Calculated properties

## H/Ge(111), neutral Pb atom on Ge's site, surface cell area 1.25 nm²
RPBE//r²SCAN+rVV10 results
remark: r2SCAN+rVV10 missed its lab check
8th-to-top-layer segregation energy (negative if favourable): 0.16 eV
ΔE_seg from layer 8 to layer 2 (negative values favour segregation): -0.03 eV
energy change on moving the substituent from the eighth atomic layer to the third (negative if favourable): -0.07 eV
8th-to-4th-layer segregation energy (negative if favourable): -0.02 eV

## H-covered diamond (111) surface, neutral Al atom on C's site, surface cell area 0.88 nm²
rev-vdW-DF2//r²SCAN+rVV10 results
remark: r2SCAN+rVV10 missed its lab check
8th-to-top-layer segregation energy (negative if favourable): -3.29 eV
ΔE_seg from layer 8 to layer 2 (negative values favour segregation): -1.51 eV
energy change on moving the substituent from the eighth atomic layer to the third (negative if favourable): -0.94 eV
8th-to-4th-layer segregation energy (negative if favourable): -0.10 eV
8th-to-top-layer segregation energy including loss of the site's H as ½ H2(g), negative if favoured: -1.42 eV